Computed values

| Formula | System | Functional | Remark | Initial-state ΔBE(O 1s) vs. the O mean in the defect-free film [eV] | O 1s binding energy shift in the initial-state approximation, relative to the same atom without the defect [eV] |
|---|---|---|---|---|---|
| amorphous InGaZnO4 | O atom (bonded to 2 In and 1 Ga; 2.95 Å from the defect) at an O vacancy holding two H (charge +2; as one H on metal and a hydroxyl; the missing O was bonded to 3 In and 1 Zn; nearest metals Zn at 1.7 Å, In at 2.2 Å, In at 2.3 Å, In at 2.5 Å and Zn at 3.0 Å) | r2SCAN meta-GGA | not checked against measurements; a learned potential made the glass; without the cell's charged background, about 0.2 eV higher per unit of positive charge; with the core hole its sign may differ | 0.08 | 0.18 |